[collision-limit rate theory on PW6B95-D3(BJ)//ωB97X-D3(BJ)] the gas-phase protolysis CoCl2 + (CH3)2NNH2 → Co(CH3N(CH3)NH)Cl + HCl (remark: the same calculation in ωB97M-V missed its lab check on rates; no saddle was found, and the real rate may be far lower; the pair may be trapped as a complex): base-10 logarithm of an upper limit to the limiting high-pressure rate constant k∞ in cm³ molecule⁻¹ s⁻¹ at 100 °C = -18.0, base-10 logarithm of an upper limit to the limiting high-pressure rate constant k∞ in cm³ molecule⁻¹ s⁻¹ at 200 °C = -16.1, base-10 logarithm of an upper limit to the limiting high-pressure rate constant k∞ in cm³ molecule⁻¹ s⁻¹ at 300 °C = -14.9, base-10 logarithm of an upper limit to the limiting high-pressure rate constant k∞ in cm³ molecule⁻¹ s⁻¹ at 400 °C = -14.0
[collision theory for hard spheres 5 Å across] gas-phase abstraction Ir(MeCp)(chd) + F → Ir(cyclo[C(CH2)CHCHCHCH])(chd) + HF, chd: 1,3-cyclohexadiene (remark: not checked against measurements; no saddle was found, and the real rate may be far lower): base-10 logarithm of an upper limit to the limiting high-pressure rate constant k∞ in cm³ molecule⁻¹ s⁻¹ at 100 °C = -9.3, base-10 logarithm of an upper limit to the limiting high-pressure rate constant k∞ in cm³ molecule⁻¹ s⁻¹ at 200 °C = -9.2, base-10 logarithm of an upper limit to the limiting high-pressure rate constant k∞ in cm³ molecule⁻¹ s⁻¹ at 300 °C = -9.2, base-10 logarithm of an upper limit to the limiting high-pressure rate constant k∞ in cm³ molecule⁻¹ s⁻¹ at 400 °C = -9.2
[collision-limit rate theory on PBE0-D3(BJ)//ωB97X-D3(BJ)] gas-phase ligand exchange Co(tmeda)Cl2 + Al(C2H5)3 → Co(tmeda)(C2H5)Cl + Al(C2H5)2Cl, tmeda: tetramethylethylenediamine (remark: not checked against measurements; no saddle was found, and the real rate may be far lower; a second search found a slower path, over a saddle): base-10 logarithm of an upper limit to the limiting high-pressure rate constant k∞ in cm³ molecule⁻¹ s⁻¹ at 100 °C = -13.0, base-10 logarithm of an upper limit to the limiting high-pressure rate constant k∞ in cm³ molecule⁻¹ s⁻¹ at 200 °C = -12.1, base-10 logarithm of an upper limit to the limiting high-pressure rate constant k∞ in cm³ molecule⁻¹ s⁻¹ at 300 °C = -11.6, base-10 logarithm of an upper limit to the limiting high-pressure rate constant k∞ in cm³ molecule⁻¹ s⁻¹ at 400 °C = -11.2
[collision-limit rate theory on PBE0-D3(BJ)//ωB97X-D3(BJ)] vapor-phase conversion of HfH3I and SiH4 into HfH4 and SiH3I by exchange of ligands (remark: not checked against measurements; no saddle was found, and the real rate may be far lower): base-10 logarithm of an upper limit to the limiting high-pressure rate constant k∞ in cm³ molecule⁻¹ s⁻¹ at 100 °C = -27.3, base-10 logarithm of an upper limit to the limiting high-pressure rate constant k∞ in cm³ molecule⁻¹ s⁻¹ at 200 °C = -23.5, base-10 logarithm of an upper limit to the limiting high-pressure rate constant k∞ in cm³ molecule⁻¹ s⁻¹ at 300 °C = -21.1, base-10 logarithm of an upper limit to the limiting high-pressure rate constant k∞ in cm³ molecule⁻¹ s⁻¹ at 400 °C = -19.3
[collision-limit rate theory on CCSD(T)//ωB97X-D3(BJ)] vapor-phase conversion of ScBr3 and GeH4 into ScHBr2 and GeH3Br by exchange of ligands (remark: not checked against measurements; no saddle was found, and the real rate may be far lower): base-10 logarithm of an upper limit to the limiting high-pressure rate constant k∞ in cm³ molecule⁻¹ s⁻¹ at 100 °C = -29.9, base-10 logarithm of an upper limit to the limiting high-pressure rate constant k∞ in cm³ molecule⁻¹ s⁻¹ at 200 °C = -25.1, base-10 logarithm of an upper limit to the limiting high-pressure rate constant k∞ in cm³ molecule⁻¹ s⁻¹ at 300 °C = -22.0, base-10 logarithm of an upper limit to the limiting high-pressure rate constant k∞ in cm³ molecule⁻¹ s⁻¹ at 400 °C = -19.8
[collision-limit rate theory on ωB97M-V//ωB97X-D3(BJ)] the gas-phase ligand exchange TaH3F2 + AlH3 → TaH4F + AlH2F (remark: not checked against measurements; no saddle was found, and the real rate may be far lower; the pair may be trapped as a complex): base-10 logarithm of an upper limit to the limiting high-pressure rate constant k∞ in cm³ molecule⁻¹ s⁻¹ at 100 °C = -13.9, base-10 logarithm of an upper limit to the limiting high-pressure rate constant k∞ in cm³ molecule⁻¹ s⁻¹ at 200 °C = -12.6, base-10 logarithm of an upper limit to the limiting high-pressure rate constant k∞ in cm³ molecule⁻¹ s⁻¹ at 300 °C = -11.8, base-10 logarithm of an upper limit to the limiting high-pressure rate constant k∞ in cm³ molecule⁻¹ s⁻¹ at 400 °C = -11.2
[collision-limit rate theory on CCSD(T)//ωB97X-D3(BJ)] Ta(OH)3F2 + H2O → Ta(OH)4F + HF (gas-phase protonolysis) (remark: the same calculation in ωB97M-V missed its lab check on rates; no saddle was found, and the real rate may be far lower): base-10 logarithm of an upper limit to the limiting high-pressure rate constant k∞ in cm³ molecule⁻¹ s⁻¹ at 100 °C = -14.9, base-10 logarithm of an upper limit to the limiting high-pressure rate constant k∞ in cm³ molecule⁻¹ s⁻¹ at 200 °C = -13.8, base-10 logarithm of an upper limit to the limiting high-pressure rate constant k∞ in cm³ molecule⁻¹ s⁻¹ at 300 °C = -13.1, base-10 logarithm of an upper limit to the limiting high-pressure rate constant k∞ in cm³ molecule⁻¹ s⁻¹ at 400 °C = -12.6
[collision-limit rate theory on ωB97M-V//ωB97X-D3(BJ)] gas-phase protolysis Rh(acac)(cod) + (CH3)3CNH2 → Rh((CH3)3CNH)(cod) + Hacac, Hacac: acetylacetone (enol), acac: acetylacetonate, cod: 1,5-cyclooctadiene (remark: this method missed its lab check on rates; no saddle was found, and the real rate may be far lower): base-10 logarithm of an upper limit to the limiting high-pressure rate constant k∞ in cm³ molecule⁻¹ s⁻¹ at 100 °C = -30.8, base-10 logarithm of an upper limit to the limiting high-pressure rate constant k∞ in cm³ molecule⁻¹ s⁻¹ at 200 °C = -26.1, base-10 logarithm of an upper limit to the limiting high-pressure rate constant k∞ in cm³ molecule⁻¹ s⁻¹ at 300 °C = -23.1, base-10 logarithm of an upper limit to the limiting high-pressure rate constant k∞ in cm³ molecule⁻¹ s⁻¹ at 400 °C = -21.0
[collision-limit rate theory on PW6B95-D3(BJ)//ωB97X-D3(BJ)] the gas-phase protolysis Co(tmeda)Cl2 + (CH3)2NNH2 → Co(CH3N(CH3)NH)(tmeda)Cl + HCl, tmeda: tetramethylethylenediamine (remark: the same calculation in ωB97M-V missed its lab check on rates; no saddle was found, and the real rate may be far lower): base-10 logarithm of an upper limit to the limiting high-pressure rate constant k∞ in cm³ molecule⁻¹ s⁻¹ at 100 °C = -27.6, base-10 logarithm of an upper limit to the limiting high-pressure rate constant k∞ in cm³ molecule⁻¹ s⁻¹ at 200 °C = -24.1, base-10 logarithm of an upper limit to the limiting high-pressure rate constant k∞ in cm³ molecule⁻¹ s⁻¹ at 300 °C = -21.9, base-10 logarithm of an upper limit to the limiting high-pressure rate constant k∞ in cm³ molecule⁻¹ s⁻¹ at 400 °C = -20.3
[collision-limit rate theory on PBE0-D3(BJ)//ωB97X-D3(BJ)] gas-phase ligand exchange Ti(N(CH3)2)2Cl2 + AlCl3 → Ti(N(CH3)2)Cl3 + Al(N(CH3)2)Cl2 (remark: not checked against measurements; no saddle was found, and the real rate may be far lower; the pair may be trapped as a complex): base-10 logarithm of an upper limit to the limiting high-pressure rate constant k∞ in cm³ molecule⁻¹ s⁻¹ at 100 °C = -10.0, base-10 logarithm of an upper limit to the limiting high-pressure rate constant k∞ in cm³ molecule⁻¹ s⁻¹ at 200 °C = -9.9, base-10 logarithm of an upper limit to the limiting high-pressure rate constant k∞ in cm³ molecule⁻¹ s⁻¹ at 300 °C = -9.9, base-10 logarithm of an upper limit to the limiting high-pressure rate constant k∞ in cm³ molecule⁻¹ s⁻¹ at 400 °C = -9.8
[collision theory for hard spheres 5 Å across] gas-phase Sc(N(CH3)2)3 + HI → Sc(N(CH3)2)2I + HN(CH3)2 (remark: not checked against measurements; no saddle was found, and the real rate may be far lower; the pair may be trapped as a complex): base-10 logarithm of an upper limit to the limiting high-pressure rate constant k∞ in cm³ molecule⁻¹ s⁻¹ at 100 °C = -9.6, base-10 logarithm of an upper limit to the limiting high-pressure rate constant k∞ in cm³ molecule⁻¹ s⁻¹ at 200 °C = -9.5, base-10 logarithm of an upper limit to the limiting high-pressure rate constant k∞ in cm³ molecule⁻¹ s⁻¹ at 300 °C = -9.5, base-10 logarithm of an upper limit to the limiting high-pressure rate constant k∞ in cm³ molecule⁻¹ s⁻¹ at 400 °C = -9.5
[collision-limit rate theory on r2SCAN-D4//ωB97X-D3(BJ)] ligand-exchange reaction YCl3 + Al(N(CH3)2)3 → Y(N(CH3)2)Cl2 + Al(N(CH3)2)2Cl in the gas phase (remark: not checked against measurements; no saddle was found, and the real rate may be far lower; the pair may be trapped as a complex): base-10 logarithm of an upper limit to the limiting high-pressure rate constant k∞ in cm³ molecule⁻¹ s⁻¹ at 100 °C = -11.6, base-10 logarithm of an upper limit to the limiting high-pressure rate constant k∞ in cm³ molecule⁻¹ s⁻¹ at 200 °C = -10.9, base-10 logarithm of an upper limit to the limiting high-pressure rate constant k∞ in cm³ molecule⁻¹ s⁻¹ at 300 °C = -10.5, base-10 logarithm of an upper limit to the limiting high-pressure rate constant k∞ in cm³ molecule⁻¹ s⁻¹ at 400 °C = -10.2